At the r2SCAN level, tetragonal AsInY (P4/nmm, #129) shows a formation energy of -1.01 eV per atom.
According to r2SCAN, monoclinic Au₁₀MgRb₃ (P2/m, #10) has a formation energy of -0.27 eV per atom.
According to r2SCAN, Ta3Pd5Te2 (Amm2) has a formation energy of -0.34 eV per atom.
According to r2SCAN, monoclinic bismuth dioxide (C2/c, #15) has a formation energy of -1.05 eV per atom.
According to r2SCAN+rVV10, CsNbN2 (I-42d) has a formation energy of -1.06 eV per atom.
At the HSE06 level, InAs2O6 (P21/c) shows a formation energy of -1.38 eV per atom.
According to HSE06, cubic Al₂Ge₃O₁₂Sr₃ (Ia3̄d, #230) has a formation energy of -2.54 eV per atom.
According to r2SCAN+D4, trigonal Bi₂Ir₃Pt₂Sb₄ (P3̄m1, #164) has a formation energy of -0.29 eV per atom.